## Hg3Be2S5 in R3m, -3% uniaxial strain along [0001]
DFT (r2SCAN) results
hole mass (harmonic mean over directions): 0.309 m_e
energy relative to the unstrained cell: 7.105 meV/atom
uniaxial stress, positive in tension: -3.466 GPa

## N3Cl in Cmc21
HSE06+D3 results
remark: doubtful
hole mass (harmonic mean over directions): 6.431 m_e

## barium gold oxide (BaAu<sub>2</sub>O<sub>2</sub>) in I4<sub>1</sub>/amd, No. 141
DFT (r2SCAN) results
hole mass (harmonic mean over directions): 0.469 m_e

## h-boron nitride, +1% strain applied along the [1-100] axis
non-SCC DFTB+LJ (tight binding) results
remark: doubtful
hole mass (harmonic mean over directions): 0.951 m_e

## CsPo in Pbam, No. 55
TASK results
hole mass (harmonic mean over directions): 0.752 m_e

## theta-aluminum oxide in C2/m, No. 12, +1.12% shear deformation between [100] and [010]
mBJ results
hole mass (harmonic mean over directions): 4.133 m_e

## TiSHCl in R3m, No. 160, (0001) biaxial strain, ε<sub>∥</sub> = +1.6%, ε<sub>⊥</sub> = 0
rVV10 results
hole mass (harmonic mean over directions): 1.328 m_e
energy relative to the unstrained cell: 5.205 meV/atom
mean in-plane stress, positive in tension: 3.345 GPa

## urea phase IV (CH<sub>4</sub>N<sub>2</sub>O), at p = 2 GPa
r2SCAN+D3(BJ) results
hole mass (harmonic mean over directions): 3.567 m_e